First-principles data

| compound | symmetry | theory | volume per atom [Å³/atom] |
|---|---|---|---|
| BiGa | P4/nmm | PBEsol | 25.7 |